Simulation summary

Q: What does DFT (PBEsol) give for an ultrathin sheet of HfSSe?
A: The mean NN distance is 2.574 Å, the distance between the outermost atomic planes is 3.018 Å, the lattice parameter a is 3.656 Å and the mean Hf-site bond distance (CN = 6) is 2.596 Å.